First-principles data

compound	symmetry	theory	remark	result
SbSe glass (atomic ratio Sb:Se = 38:62)	-	r²SCAN with HSE06's shift	-	calculated Tauc optical gap 1.499 eV; n at 1550 nm 3.103
SbAsTe3	C2/m	r²SCAN + spin-orbit coupling	The undoped crystal's own electrons and holes change the coefficient by 10 μV/K or more up to 10¹⁸ per cm³ at 300 K, up to 10¹⁹ at 600 K and up to 10²⁰ at 900 K, and the second set's often at heavier doping and lower temperature too. Those values, of which some even have their sign reversed, hang on the gap, and on giving electrons and holes the same relaxation time. r2SCAN usually makes a gap too narrow. HSE06 gives these bands a gap of 0.35 eV	thermopower S (undoped, T = 300 K) 44 uV/K